First-principles data

formula  case  theory  remark  electric quadrupole interaction constant C_Q(⁶⁷Zn) [MHz]
amorphous InGaZnO4  Zn atom (bonded to 4 O at 1.94 to 2.07 Å), defect-free, quenched sample 8  r2SCAN with semicore states  such values missed their lab check; a learned potential made the glass  26.1